| compound | symmetry | method | theoretical band gap [eV] |
|---|---|---|---|
| Cs2MnS2 | Ibam, no. 72 | hybrid DFT (HSE06) | 3.40 |